DFT results

cubic CoSi2 (space group Fm-3m), free-standing (111) nanofilm (thickness 1.84 nm), 18 atomic layers thick, terminated on each side by Si 0.77 Å above the next Co plane before relaxation, ordered top-side F adsorption at 8.2×10¹⁴ atoms/cm², [10-1] transport at 300 K / RPBE on rescaled r2SCAN geometries (remark: not checked against measurements; partly reconstructed from the ideal cut) / ballistic Landauer conductance per width 16.9 G₀/nm / ballistic conductance normalised to cross-sectional area 0.703 ×10¹⁵ S/m² / per-area ballistic conductance ratio (G/A)/(G/A)_bulk 0.898 / (σ/τ)/(σ/τ)_bulk at equal constant τ 0.759 / fraction of the adsorbate-free film's ballistic conductance along the same lattice direction 0.883
clean Ir(111), C atom (bonded to H, 2 C and Hf; one of 5 alike) of intact adsorbed HfCp(NMe2)3, at a coverage of 0.98/nm² / r2SCAN ΔSCF on r2SCAN+rVV10 geometries (remark: its lab check passed, but had no case like this; the hole is probably overscreened in this small cell; a charge-transfer final state, so the main line may lie higher) / binding energy of the C 1s photoemission line (zero at the Fermi level, calibrated using one measured line) 285.06 eV
the reactant complex of the gas-phase oxidative addition W(CO)5 + CH3OH → WH(CH3O)(CO)5, singlet / ωB97X-D3(BJ) / scissile O–H bond distance 0.96 Å / Mayer bond order of the O–H bond broken in the reaction 0.95 / d(W–O) for the bond formed by the reaction 2.33 Å / W–O Mayer BO (bond made in the reaction) 0.25 / d(W–H) for the bond formed by the reaction 2.82 Å / W–H Mayer BO (bond made in the reaction) 0.00
Sc,Cl-codoped monoclinic ZrO2 (P21/c) with Sc on 3.12% of cation sites and Cl on 1.56% of anion sites, zero stress, one Zr31ScO63Cl special quasirandom structure (SQS) / DFT-PBEsol / mean static dielectric constant at fixed strain 21.1 / smallest principal component of the clamped static dielectric tensor 17.2 / intermediate principal static dielectric constant at constant strain 22.1 / highest principal static k value at fixed strain 24.0
amorphous Si3N4 with 4.3 NH2 and 4.3 NH per nm², etch step (*N)3Si(NH2) + HF(g) + H2O(g) → (*N)2SiF(NH2) + *NH + H2O(g) (HF breaking the Si-N back bond, with H2O as the proton's relay), at the Si that starts bonded to N at 1.72, N at 1.75, N at 1.77 and N at 1.77 Å, whose 1.77 Å bond breaks, 1.16 nm² cell / HSE06-D3(BJ)//r2SCAN+rVV10 with a CCSD(T) cluster correction (remark: r2SCAN+rVV10 missed its lab check on barriers; a lower path may exist; its edge-sharing tetrahedra may be unusually reactive; one patch of a glass that a learned potential made; one site of one small amorphous model; the surface is metastable, as it has a lower form) / reaction barrier measured from the adsorbed initial state 1.72 eV / transition-state energy minus the sum of the isolated reactant energies 0.57 eV / activation energy of the reverse reaction starting from the adsorbed products 2.06 eV
gas-phase reaction AsH2(tBu) → AsH2 + tBu / ωB97M-V//PBE0-D3(BJ) / bond dissociation enthalpy at 298 K 234.2 kJ/mol / Gibbs free energy of reaction at 298 K and 1 bar 179 kJ/mol / Gibbs free energy of reaction at 500 K and 1 bar 143 kJ/mol / Gibbs free energy of reaction at 700 K and 1 bar 107 kJ/mol
gaseous F3NO, name: trifluoramine oxide / ωB97M-V//ωB97X-D3(BJ) / energy change on geometry relaxation after vertical ionization of the neutral (cation breaks into loosely associated fragments) -1.61 eV
RuH(PF2)(PF3)2* dissociation into RuH(PF3)2* and PF2* on Ru(0001) / harmonic transition-state theory on RPBE//rev-vdW-DF2 (remark: a bond is so stretched that an adsorbate may be little more than its pieces; a ligand is bound by another atom than usual; the saddle has no imaginary mode on a rigid slab; an earlier saddle may be higher) / log₁₀(k_−1/s⁻¹), reverse step, per site with θ = 1 for each reacting adsorbate, T = 300 °C 10.8